Compound, Space group, Method, Mean density of states in a window of roughly ±0.4 eV centred on E_F [states/eV per atom]
Ba5Ge2Bi, I4/mcm, HSE06, 0.353